DFT results

formula; symmetry; system; theory; remark; average Fermi velocity [×10⁵ m/s]
Li₂Sb; No. 190; r2SCAN-relaxed structure; r²SCAN + SOC; -; 8.87
epsilon-HfH₂; -; r2SCAN-relaxed structure; r²SCAN + SOC; -; 5.70
HfGe2; Cmcm; r2SCAN structure, axes c < a < b; r2SCAN; -; 6.81
Li2RhIn; F-43m; r2SCAN structure; r2SCAN; -; 8.44
CaGaN; No. 129; r2SCAN-relaxed structure; r²SCAN + SOC; -; 9.18
Ru₅Si₃; No. 55; relaxed using the r2SCAN functional, c the shortest axis and b the longest; LAK; -; 3.10
Au₄Al; No. 198; r2SCAN-relaxed structure; r²SCAN + SOC; -; 5.57
D019 ZrNi₃; No. 194; r2SCAN-relaxed structure; PBEsol; -; 3.67
ThCr2Si2-type BaNi₂As₂; -; r2SCAN-relaxed structure; r2SCAN; -; 4.96
LaRhSn; No. 189; r2SCAN-relaxed structure; r²SCAN + SOC; -; 3.06
rock-salt LaSb; No. 225; r2SCAN-relaxed structure; PBEsol; without dispersion, so weakly bound layers or chains may lie too far apart; 4.87
β-MgAgSb; -; r2SCAN-relaxed structure; r2SCAN; -; 6.31
Pd₃TlH; No. 221; r2SCAN-relaxed structure; r²SCAN + SOC; -; 6.50
ThCr2Si2-type LaIr₂Si₂; -; r2SCAN-relaxed structure; HSE06; -; 8.01
YZn₃; No. 62; r²SCAN geometry, b < a < c setting; PBEsol; -; 4.61
AgCuO₂; No. 12; structure optimized with r2SCAN, axes chosen so that a > c > b; r2SCAN; "its Fermi surface is small, so slight doping could change this greatly; it has a gap, or nearly one, in some functional, so may be no metal; the lattice has imaginary phonons at 295 K in one or more functionals"; 1.49
Y₃InC; No. 221; r2SCAN-relaxed structure; r2SCAN; its Fermi surface is small, so slight doping could change this greatly; 2.85
KNb₄O₅F; No. 123; r2SCAN-relaxed structure; LAK; -; 4.99
Ni₃Bi₂Se₂; No. 12; r2SCAN-optimized geometry, lattice parameters a > b > c; r²SCAN + SOC; -; 4.20
Pd₃Ga₇; No. 229; r2SCAN-relaxed structure; HSE06; -; 11.0
ScAu₂; No. 139; r2SCAN-relaxed structure; r2SCAN; -; 7.06
Pt3Ga; I4/mcm; r2SCAN structure; HSE06; the lattice has imaginary phonons at 295 K in one or more functionals; 5.44
MgNi₆Ge₆; No. 191; r2SCAN-relaxed structure; LAK; -; 4.19
D024 TiNi₃; -; r2SCAN-relaxed structure; HSE06; -; 4.89